At the DFT-r2SCAN level, trigonal Ti₆O (P3̄1c) shows a relative spread of the superconducting gap over the Fermi surface (r2SCAN, with any SOC correction) of 122 %, a clean-limit London penetration depth (r2SCAN, with any spin-orbit correction) of 110 nm, a ξ_clean (r²SCAN, incl. spin-orbit coupling correction, if any) of 228 nm, a λ⟨ω²⟩ (r2SCAN, with any SOC correction) of 236 meV² and a logarithmic moment ω_log of the Eliashberg spectral function at the r2SCAN level, after any spin-orbit correction of 16.4 meV.

According to DFT-HSE06, TlBa2Sr2V3O12 (P21/m) has a computed band gap of 4.37 eV.

According to DFT-r2SCAN, a (101̄1)-oriented surface of hexagonal BaRh₃Ge₂ (P6/mmm) has an electron work function of 3.75 eV.

At the DFT-r2SCAN level, the (001) surface of TiTaB2 (Pmmm) shows a surface energy γ of 3.10 J/m2.

According to r²SCAN+rVV10, for the best-conducting or the mean polarisation, monoclinic CuGeAsTe (P2₁/c) (remark: above a zero of ε1 at 1.62 eV that is too damped to count) has a lowest plasmon energy (best-conducting or mean polarization) of 16.48 eV.

According to DFT-HSE06, Ti2TeO6 (Pbcn) has an optical permittivity ε_opt of 5.35, a wavenumber of the lowest optical phonon at the Γ point of 44 1/cm and a highest zone-centre vibrational frequency including the LO shift of 885 1/cm.

At the DFT-r2SCAN level, orthorhombic TlCuHfSe₃ (Cmcm) shows a mass per unit volume of 7.91 g/cm³, a formation energy ΔE_cp relative to the most competing phases of -12 meV per atom and an atomization energy per atom of 4.32 eV per atom.

According to phonons alone in r²SCAN, at 300 K, trigonal Mg₃Al₁₃O₂ (P3̄m1) has an electron MFP at 300 K (r²SCAN, incl. SOC correction if any) of 12.9 nm and a phonon contribution to the electrical resistivity at 300 K of 7.72 μΩ-cm.

At the r²SCAN with the coupling to phonons level, orthorhombic LiNi₂H₄ (Cmcm) (spin-orbit: if heavy) shows a Sommerfeld constant from r2SCAN with any spin-orbit coupling correction included of 3.35 mJ/(mol K²).

At the HSE06+D3 level, RaSnSeS2 (Pnma) shows a computed minimum vertical gap between the valence and conduction bands of 1.07 eV, a computed energy gap including spin-orbit interaction of 1.00 eV and a formation energy ΔE_cp relative to the most competing phases of 97 meV per atom.

According to DFT-r2SCAN, a (103)-oriented surface of tetragonal TaWSi₄ (P4/nmm) has a surface energy γ of 2.24 J/m2.

According to DFT-r2SCAN, rhombohedral Sc₂RuZn₃ (R3̄m) has a net magnetic moment μ of 0.00 μB/atom.